1. 2H-phase MoS₂ (P63/mmc) with 4.17% Fe-for-Mo substitution (dopant concentration 7.7×10²⁰ cm⁻³), layered bulk, q = 0 dopants in a periodic supercell, cell fixed at the host r2SCAN+rVV10 lattice, dopant site mm2, spin-orbit coupling not included: LAK on r²SCAN+rVV10 geometries (remark: not checked against measurements; another form is close in energy, and other methods may prefer it) calculated mean in-gap impurity-band position ⟨E_IB⟩ − E_VBM (minority spin) 0.73 eV, calculated bottom of the dopant-induced minority-spin band in the bandgap, referenced to the top of the valence band 0.55 eV, calculated top of the minority-spin in-gap impurity band relative to the VBM 0.82 eV, fractional occupancy of the in-gap impurity band in the minority-spin channel 0.0 %, dopant (Fe) contribution to the spin-minority defect band in the gap 36 %, contribution from the neighbours of Fe to the impurity band in the band gap (minority spin) 7 %
2. Tl-doped 3C-SiC (F-43m, 7.6×10²⁰ cm⁻³, 1.56% of Si sites substituted), periodic dopants in the neutral charge state, lattice vectors of the r2SCAN-relaxed undoped host, spin-orbit effects omitted: LAK on r²SCAN geometries (remark: not checked against measurements; the valence band edge is ill-defined) calculated mean in-gap impurity-band position ⟨E_IB⟩ − E_VBM (minority spin) 0.34 eV, calculated bottom of the dopant-induced minority-spin band in the bandgap, referenced to the top of the valence band 0.23 eV, calculated top of the minority-spin in-gap impurity band relative to the VBM 0.44 eV, fractional occupancy of the in-gap impurity band in the minority-spin channel 51 %, dopant (Tl) contribution to the spin-minority defect band in the gap 15 %, contribution from the neighbours of Tl to the impurity band in the band gap (minority spin) 33 %
3. Al-site-doped AlN (P63mc, [Ge]/([Ge]+[Al]) = 2.78%, N_Ge = 1.3×10²¹ cm⁻³), periodic dopants in the neutral charge state, lattice vectors of the r2SCAN-relaxed undoped host, spin-orbit effects omitted: r2SCAN meta-GGA (remark: not checked against measurements) calculated mean in-gap impurity-band position ⟨E_IB⟩ − E_VBM (minority spin) 4.68 eV, calculated bottom of the dopant-induced minority-spin band in the bandgap, referenced to the top of the valence band 4.34 eV, calculated top of the minority-spin in-gap impurity band relative to the VBM 4.81 eV, fractional occupancy of the in-gap impurity band in the minority-spin channel 0.0 %, dopant (Ge) contribution to the spin-minority defect band in the gap 33 %, contribution from the neighbours of Ge to the impurity band in the band gap (minority spin) 46 %
4. carbon-doped GaAlAs₂ (P-4m2) containing 6.8×10²⁰ cm⁻³ of substitutional C_Ga (6.25% of that sublattice), ordered alloy supercell, periodic charge-neutral doping, pristine r2SCAN lattice constants, SOC not included: r2SCAN meta-GGA (remark: not checked against measurements) calculated mean in-gap impurity-band position ⟨E_IB⟩ − E_VBM (minority spin) 1.17 eV, calculated bottom of the dopant-induced minority-spin band in the bandgap, referenced to the top of the valence band 0.62 eV, calculated top of the minority-spin in-gap impurity band relative to the VBM 1.33 eV, fractional occupancy of the in-gap impurity band in the minority-spin channel 27 %, dopant (C) contribution to the spin-minority defect band in the gap 20 %, contribution from the neighbours of C to the impurity band in the band gap (minority spin) 33 %
5. Mg-substituted cubic BN (F-43m) ([Mg] = 1.3×10²¹ cm⁻³, 1.56% of B sites), periodic dopants in the neutral charge state, lattice vectors of the r2SCAN-relaxed undoped host, spin-orbit effects omitted: HSE06 on r²SCAN geometries (remark: not checked against measurements; its carriers are neither clearly free nor bound; the valence band edge is ill-defined) calculated mean in-gap impurity-band position ⟨E_IB⟩ − E_VBM (minority spin) 0.36 eV, calculated bottom of the dopant-induced minority-spin band in the bandgap, referenced to the top of the valence band 0.27 eV, calculated top of the minority-spin in-gap impurity band relative to the VBM 0.45 eV, fractional occupancy of the in-gap impurity band in the minority-spin channel 56 %, dopant (Mg) contribution to the spin-minority defect band in the gap 5 %, contribution from the neighbours of Mg to the impurity band in the band gap (minority spin) 40 %
6. β-phase Ga₂O₃ (C2/m) at a doping level of 1.6×10²¹ cm⁻³ (Te substituting for 4.17% of the Ga atoms), ordered array of neutral impurities, 6 nearest-neighbor O, pure host's r2SCAN lattice, local symmetry C_s, spin-orbit coupling neglected: LAK on r²SCAN geometries (remark: not checked against measurements; another form is close in energy, and other methods may prefer it) calculated mean in-gap impurity-band position ⟨E_IB⟩ − E_VBM (minority spin) 1.42 eV, calculated bottom of the dopant-induced minority-spin band in the bandgap, referenced to the top of the valence band 1.16 eV, calculated top of the minority-spin in-gap impurity band relative to the VBM 1.51 eV, fractional occupancy of the in-gap impurity band in the minority-spin channel 100 %, dopant (Te) contribution to the spin-minority defect band in the gap 27 %, contribution from the neighbours of Te to the impurity band in the band gap (minority spin) 60 %
7. MgZnO₂(Pmc21):W_Zn 12.5%, 2.6×10²¹ cm⁻³, ordered alloy, neutral dopants (periodic supercell), pristine r2SCAN lattice, site symmetry C_s, spin-orbit coupling excluded: HSE06 on r²SCAN geometries (remark: not checked against measurements; the host is distorted throughout the cell; another form is close in energy, and other methods may prefer it; the valence band edge is ill-defined) calculated mean in-gap impurity-band position ⟨E_IB⟩ − E_VBM (minority spin) 2.22 eV, calculated bottom of the dopant-induced minority-spin band in the bandgap, referenced to the top of the valence band 1.69 eV, calculated top of the minority-spin in-gap impurity band relative to the VBM 2.38 eV, fractional occupancy of the in-gap impurity band in the minority-spin channel 100 %, dopant (W) contribution to the spin-minority defect band in the gap 2 %, contribution from the neighbours of W to the impurity band in the band gap (minority spin) 2 %